Simulation summary

[r²SCAN] InGaZnO4 in the amorphous phase, O atom (bonded to 3 In and 1 Zn; 2.70 Å from the defect) at an O vacancy holding one H (charge -1; as H on metal; the missing O was bonded to 1 In and 3 Zn; nearest metals In at 1.4 Å, Zn at 2.2 Å, Zn at 2.4 Å, Zn at 3.0 Å and In at 3.2 Å) (remark: not checked against measurements; a learned potential made the glass; metals trap two of the electrons, and in HSE06 such forms are almost never as stable as charge +1; includes a lasting rearrangement of the glass; without the cell's charged background, about 0.2 eV higher per unit of positive charge; with the core hole its sign may differ): initial-state O 1s binding-energy shift (relative to its element's mean in the defect-free film) = 0.15 eV, initial-state O 1s binding-energy shift (relative to the same atom without the defect) = -0.14 eV
[r²SCAN] a-In–Ga–Zn–O with cation ratio In:Ga:Zn = 2:3:1, O atom (bonded to 2 In and 1 Ga; 3.43 Å from the defect) at interstitial H (charge +1; as a hydroxyl; nearest metals Ga at 2.6 Å, In at 2.6 Å, Ga at 2.7 Å, In at 2.8 Å and In at 3.0 Å) (remark: not checked against measurements; a learned potential made the glass; without the cell's charged background, about 0.2 eV higher per unit of positive charge; with the core hole its sign may differ): initial-state O 1s binding-energy shift (relative to its element's mean in the defect-free film) = -0.27 eV, initial-state O 1s binding-energy shift (relative to the same atom without the defect) = 0.38 eV
[r²SCAN] a-In–Ga–Zn–O with cation ratio In:Ga:Zn = 3:1:1, O atom (bonded to 3 In; 2.71 Å from the defect) at interstitial H (charge -1; as H on metal; nearest metals In at 1.8 Å, In at 2.2 Å, Ga at 2.6 Å, In at 2.8 Å and In at 3.4 Å) (remark: not checked against measurements; a learned potential made the glass; usually not the lowest form at this charge; includes a lasting rearrangement of the glass; without the cell's charged background, about 0.2 eV higher per unit of positive charge; with the core hole its sign may differ): initial-state O 1s binding-energy shift (relative to its element's mean in the defect-free film) = 0.00 eV, initial-state O 1s binding-energy shift (relative to the same atom without the defect) = 0.27 eV
[r²SCAN] a-In–Ga–Zn–O with cation ratio In:Ga:Zn = 2:2:1, O atom (bonded to 1 In and 2 Ga; 2.80 Å from the defect) at interstitial H (charge +1; as a hydroxyl; nearest metals Ga at 2.5 Å, Ga at 2.5 Å, In at 2.6 Å, Ga at 2.7 Å and In at 3.1 Å) (remark: not checked against measurements; a learned potential made the glass; without the cell's charged background, about 0.2 eV higher per unit of positive charge; with the core hole its sign may differ): initial-state O 1s binding-energy shift (relative to its element's mean in the defect-free film) = 0.49 eV, initial-state O 1s binding-energy shift (relative to the same atom without the defect) = 0.28 eV
[r²SCAN] amorphous In-Zn-O with In:Zn = 1:1, O atom (of a hydroxyl; neighbours Zn at 1.99 Å (which has 4 O), In at 2.20 Å (6 O), In at 2.27 Å (6 O); H at 1.023 Å; 1.02 Å from the defect) at interstitial H (charge -1; as a hydroxyl; nearest metals Zn at 2.0 Å, In at 2.4 Å, In at 2.7 Å, In at 2.7 Å and In at 3.0 Å) (remark: not checked against measurements; a learned potential made the glass; metals trap two of the electrons, and in HSE06 such forms are almost never as stable as charge +1; without the cell's charged background, about 0.2 eV higher per unit of positive charge; with the core hole its sign may differ): initial-state O 1s binding-energy shift (relative to its element's mean in the defect-free film) = 0.00 eV, initial-state O 1s binding-energy shift (relative to the same atom without the defect) = 0.51 eV
[r²SCAN] a-In–Ga–Zn–O with cation ratio In:Ga:Zn = 1:1:2, O atom (bonded to 1 In, 1 Ga and 2 Zn; 2.65 Å from the defect) at an O vacancy (charge 0; the missing O was bonded to 1 In, 1 Ga and 1 Zn; nearest metals Ga at 1.4 Å, In at 1.8 Å, Zn at 2.4 Å, Zn at 3.2 Å and Zn at 3.3 Å) (remark: not checked against measurements; a learned potential made the glass; with the core hole its sign may differ): initial-state O 1s binding-energy shift (relative to its element's mean in the defect-free film) = 0.50 eV, initial-state O 1s binding-energy shift (relative to the same atom without the defect) = 0.25 eV
[r²SCAN] a-In–Ga–Zn–O with cation ratio In:Ga:Zn = 4:2:3, O atom (bonded to 2 In and 2 Zn; 3.37 Å from the defect) at interstitial H (charge -1; as a hydroxyl; nearest metals Zn at 2.3 Å, Zn at 2.5 Å, Zn at 2.7 Å, In at 2.7 Å and In at 2.8 Å) (remark: not checked against measurements; a learned potential made the glass; it may ionize in a larger cell; metals trap two of the electrons, and in HSE06 such forms are almost never as stable as charge +1; without the cell's charged background, about 0.2 eV higher per unit of positive charge; with the core hole its sign may differ): initial-state O 1s binding-energy shift (relative to its element's mean in the defect-free film) = -0.30 eV, initial-state O 1s binding-energy shift (relative to the same atom without the defect) = 0.06 eV
[r²SCAN] a-In–Ga–Zn–O with cation ratio In:Ga:Zn = 10:1:1, O atom (bonded to 2 In and 1 Zn; 3.00 Å from the defect) at interstitial H (charge -1; as a hydroxyl; nearest metals Zn at 2.3 Å, Ga at 2.4 Å, In at 2.6 Å, In at 2.6 Å and In at 2.9 Å) (remark: not checked against measurements; a learned potential made the glass; it may ionize in a larger cell; metals trap two of the electrons, and in HSE06 such forms are almost never as stable as charge +1; includes a lasting rearrangement of the glass; without the cell's charged background, about 0.2 eV higher per unit of positive charge; with the core hole its sign may differ): initial-state O 1s binding-energy shift (relative to its element's mean in the defect-free film) = -0.45 eV, initial-state O 1s binding-energy shift (relative to the same atom without the defect) = 0.14 eV